First-principles data

According to GGA-PBEsol, Cr2N in P-31m (on the lattice of Ta2N) has an average nearest-neighbor distance ⟨dNN⟩ of 2.094 Å and a ⟨dNN⟩ (Cr site, 3-fold coordination) of 2.115 Å.
According to GGA-PBE, a two-dimensional crystal of Br1 I7 Pb2 Sn2 (+4% biaxial strain in its plane) has an average nearest-neighbor distance ⟨dNN⟩ of 3.196 Å, an out-of-plane distance between the outermost atoms of 3.561 Å, a smallest first-neighbour distance of iodine of 3.223 Å and a longest I–X distance (X = first-shell neighbor) of 3.335 Å.
According to GGA-PBEsol, the scandium titanium aluminum oxide ScTiAl2O6 in P-3m1 (on the lattice of ScYAl2O6) has an average nearest-neighbor distance ⟨dNN⟩ of 1.945 Å and a ⟨dNN⟩ (Ti site, 6-fold coordination) of 2.150 Å.
At the PBE+D3(BJ) level, beta-BiI (+2.25% uniaxial strain along [100], other dimensions held) shows an average nearest-neighbor distance ⟨dNN⟩ of 3.095 Å, a smallest first-neighbour distance of iodine of 3.118 Å and a longest I–X distance (X = first-shell neighbor) of 3.136 Å.
According to r²SCAN, a sheet of ScSbSeTe2 (+1% biaxial strain in its plane) has an average nearest-neighbor distance ⟨dNN⟩ of 2.871 Å, an out-of-plane distance between the outermost atoms of 6.884 Å, a smallest first-neighbour distance of antimony of 2.804 Å and a longest Sb–X distance (X = first-shell neighbor) of 2.804 Å.
According to GGA-PBEsol, the gallium tin germanide Ga4Sn3Ge in I-42m (on the lattice of Ga4Sn3Pb) has an average nearest-neighbor distance ⟨dNN⟩ of 2.744 Å and a ⟨dNN⟩ (Ge site, 10-fold coordination) of 3.193 Å.
At the GGA-PBEsol level, CdTi2SnO6 in R3 (+3.6% shear strain between [0001] and [11-20]) shows an average nearest-neighbor distance ⟨dNN⟩ of 1.960 Å, a smallest first-neighbour distance of titanium of 1.880 Å and a longest Ti–X distance (X = first-shell neighbor) of 2.106 Å.
At the GGA-PBEsol level, α-GeTe (-2.4% biaxial strain in the (10-10) plane, other dimensions held) shows an average nearest-neighbor distance ⟨dNN⟩ of 2.803 Å, a smallest first-neighbour distance of tellurium of 2.803 Å and a longest Te–X distance (X = first-shell neighbor) of 3.054 Å.
According to GGA-PBEsol, La2Sb in I4/mmm (on the lattice of Ca2Sb) has an average nearest-neighbor distance ⟨dNN⟩ of 3.176 Å and a mean distance between the La site and its first-shell neighbors of 3.469 Å.
According to GGA-PBEsol, O6 P2 Zn1 in Cc (+2% biaxial strain in the (001) plane, other dimensions held) has an average nearest-neighbor distance ⟨dNN⟩ of 1.566 Å, a smallest first-neighbour distance of oxygen of 1.491 Å and a longest O–X distance (X = first-shell neighbor) of 1.613 Å.
According to GGA-PBEsol, the Ni-Cu-Sn compound Ni3Cu3Sn2 in P-6m2 (+4.5% shear strain between [11-20] and [1-100]) has an average nearest-neighbor distance ⟨dNN⟩ of 2.547 Å, a smallest first-neighbour distance of tin of 2.620 Å and a longest Sn–X distance (X = first-shell neighbor) of 2.729 Å.
At the GGA-PBE level, Li2 O1 Se1 Zn1 in P4/mmm (+2.4% uniaxial strain along [100], other dimensions held) shows an average nearest-neighbor distance ⟨dNN⟩ of 2.179 Å, a smallest first-neighbour distance of lithium of 1.988 Å and a longest Li–X distance (X = first-shell neighbor) of 2.035 Å.